According to PET-OMat-S (machine-learned potential), tetragonal HfLiNi (I4mm) has a shear modulus (Hill average) of 34.94 GPa, a Young's modulus (Hill average) of 91.38 GPa, an elastic constant C11 of 128.3 GPa, an elastic constant C12 of 76.96 GPa, an elastic constant C13 of 53.03 GPa and an elastic constant C33 of 102.8 GPa. At the hybrid DFT (HSE06) level, cubic Cu3HgAl8 (Pm-3m) shows a shear modulus (Hill average) of 37.25 GPa, a Young's modulus (Hill average) of 98.46 GPa, a Poisson's ratio (Hill average) of 0.322, a longitudinal speed of sound in a polycrystal of 5.343 km/s, a transverse speed of sound in a polycrystal of 2.740 km/s and an elastic Debye temperature of 355.8 K. At the DFT (PBEsol) level, AgAlSe2O8 (C2/m) shows a shear modulus (Hill average) of 24.61 GPa, a Young's modulus (Hill average) of 62.48 GPa, a Poisson's ratio (Hill average) of 0.269, a longitudinal speed of sound in a polycrystal of 4.196 km/s and a transverse speed of sound in a polycrystal of 2.357 km/s. At the PET-OMAD-S (machine-learned potential) level, rhombohedral Bi2ScAlO6 (R3) shows a shear modulus (Hill average) of 56.75 GPa, a Young's modulus (Hill average) of 146.8 GPa, a highest zone-centre vibration of the computed cell of 684.8 cm⁻¹, an energy of mixing from BiAlO3 and BiScO3 in the R3c structure of 6.993 meV/atom, a Poisson's ratio (Hill average) of 0.294 and a longitudinal speed of sound in a polycrystal of 4.942 km/s. At the PET-OMat-S (machine-learned potential) level, tetragonal Ru2Ni3Ag (P4/mmm) shows a shear modulus (Hill average) of 83.16 GPa, a Young's modulus (Hill average) of 217.3 GPa, an elastic constant C11 of 328.9 GPa, an elastic constant C12 of 111.2 GPa, an elastic constant C13 of 146.7 GPa and an elastic constant C33 of 231.6 GPa. At the DFT (PBEsol) level, In3PAs2 (Cmc21) shows a shear modulus (Hill average) of 27.21 GPa, a Young's modulus (Hill average) of 70.65 GPa, a Poisson's ratio (Hill average) of 0.298, a Vickers hardness (empirical estimate) of 4.109 GPa, a longitudinal speed of sound in a polycrystal of 4.209 km/s and a transverse speed of sound in a polycrystal of 2.257 km/s. According to PET-OMat-S (machine-learned potential), tetragonal NbPd4 (I4/m) has a shear modulus (Hill average) of 63.75 GPa, a Young's modulus (Hill average) of 171.6 GPa, an elastic constant C11 of 252.4 GPa, an elastic constant C12 of 132.7 GPa, an elastic constant C13 of 166.0 GPa and an elastic constant C33 of 236.8 GPa. According to PET-OMat-S (machine-learned potential), cubic Sr3CaCl8 (Pm-3m) has a shear modulus (Hill average) of 12.70 GPa, a Young's modulus (Hill average) of 34.05 GPa, a highest zone-centre vibration of the computed cell of 207.8 cm⁻¹, an energy of mixing from SrCl2 and CaCl2 in the Fm-3m structure of 4.744 meV/atom, a Poisson's ratio (Hill average) of 0.340 and a longitudinal speed of sound in a polycrystal of 4.274 km/s.